Simulation summary

| Crystal | Symmetry | System | Theory | Result |
|---|---|---|---|---|
| NiPtHf2Ge2 | R3m | (11-20) slab, film 6.3 angstroms in thickness | DFT (PBEsol) | average distance from each atom to its closest neighbor 2.472 Å; extent of the slab's atomic coordinates along the surface normal 4.303 Å; closest atom–atom distance 2.406 Å |
| CdPbSTe | R3m | (11-20) slab, film 6.4 angstroms in thickness | DFT (PBE) | average distance from each atom to its closest neighbor 2.693 Å; extent of the slab's atomic coordinates along the surface normal 5.373 Å; closest atom–atom distance 2.519 Å |
| Bi3SbSe3Te3 | Pm | sheet, 1 layer | PBE+D3(BJ) | average distance from each atom to its closest neighbor 2.928 Å; thickness excluding van der Waals radii 7.508 Å; lattice parameter a 4.207 Å; lattice parameter b 7.296 Å |
| D022-Ga3Ti | - | (100) slab, film 5.7 angstroms in thickness | DFT (PBE) | average distance from each atom to its closest neighbor 2.717 Å; extent of the slab's atomic coordinates along the surface normal 3.982 Å; closest atom–atom distance 2.658 Å |
| Na5LiC6 | Imm2 | (010) surface, 18.2 Å film | r2SCAN meta-GGA | average distance from each atom to its closest neighbor 1.882 Å; extent of the slab's atomic coordinates along the surface normal 16.11 Å; closest atom–atom distance 1.250 Å |
| lead sulphite (PbSO3) | Pnma | (001) slab, film 6.8 angstroms in thickness | DFT (PBEsol) | average distance from each atom to its closest neighbor 1.728 Å; extent of the slab's atomic coordinates along the surface normal 6.274 Å; closest atom–atom distance 1.505 Å |
| NbScSi4 | Amm2 | (010) slab, film 7.3 angstroms in thickness | DFT (PBE) | average distance from each atom to its closest neighbor 2.519 Å; extent of the slab's atomic coordinates along the surface normal 6.157 Å; closest atom–atom distance 2.381 Å |
| NiCoSi | Pmn2_1 | (100) slab, film 7.4 angstroms in thickness | DFT (PBE) | average distance from each atom to its closest neighbor 2.300 Å; extent of the slab's atomic coordinates along the surface normal 5.688 Å; closest atom–atom distance 2.247 Å |
| Ga2AlP3 | Imm2 | (010) surface, 11.7 Å film | DFT (PBE) | average distance from each atom to its closest neighbor 2.361 Å; extent of the slab's atomic coordinates along the surface normal 10.12 Å; closest atom–atom distance 2.342 Å |
| O3-potassium chromium disulfide | - | (11-20) slab, film 3.6 angstroms in thickness | r2SCAN meta-GGA | average distance from each atom to its closest neighbor 2.519 Å; extent of the slab's atomic coordinates along the surface normal 2.658 Å; closest atom–atom distance 2.294 Å |
| TiNiGeV | Pmn21 | (100) surface, 6.3 Å film | DFT (PBEsol) | average distance from each atom to its closest neighbor 2.467 Å; extent of the slab's atomic coordinates along the surface normal 4.534 Å; closest atom–atom distance 2.331 Å |
| Zn2PI | R3m | sheet, 3 layers | PBE+D3(BJ) | average distance from each atom to its closest neighbor 2.405 Å; thickness excluding van der Waals radii 18.04 Å; mean spacing of neighbouring layers 7.114 Å |